Calculated properties

SrLaAuSTe2 [Cmcm], +0.8% isotropic strain within the (001) plane by PET-OMat-S (machine-learned potential) => strain energy per atom 0.944 meV/atom, half-trace of the in-plane stress tensor (compression negative) 0.631 GPa
rock-salt PbSe [Fm-3m], +1.2% isotropic strain within the (110) plane by hybrid DFT (HSE06) => calculated minimum vertical band gap 0.833 eV, strain energy per atom 2.467 meV/atom, half-trace of the in-plane stress tensor (compression negative) 1.104 GPa; vs experimental value: unstrained PbSe (rocksalt, Fm-3m): smallest direct gap = 0.29 eV (300 K)
TaPt8 [I4/mmm] by EAM (force field) => volume per atom 15.4 Å3/atom
Cs2IrClBr5 [I4mm] by OFR2 => E_form -1.28 eV atom⁻¹